Simulation summary

c-In2O3, vacancy–gallium defect pair (V(In)–Ga(In)), charge 0, spin 1/2, on the In site with 6 O at a mean 2.19 Å and the In site with 6 O at a mean 2.19 Å, about C1 symmetry, nucleus: In with 6 O at 2.13 to 2.45 Å, 2.45 Å from the atom with the most spin by PBEsol on HSE06 geometries (remark: the isotropic part lacks core polarization) -> ¹¹⁵In isotropic hyperfine constant -35.7 MHz, b(¹¹⁵In) (A∥ = a + 2b) 0.72 MHz
InGaZnO4 (P2/m), vacancy–nitrogen defect pair (V(In)–N(O)), Ga and Zn ordered in rows, charge 0, spin 1, on the In site with 6 O at a mean 2.19 Å and the O site with 1 Ga and 3 In at a mean 2.15 Å, about C1 symmetry, nucleus: In with 5 O at 2.09 to 2.26 Å and 1 N at 2.45 Å, 2.45 Å from the atom with the most spin by DD-PBE0 on HSE06 geometries (remark: the isotropic part lacks core polarization) -> ¹¹⁵In isotropic hyperfine constant 97.6 MHz, b(¹¹⁵In) (A∥ = a + 2b) 10.7 MHz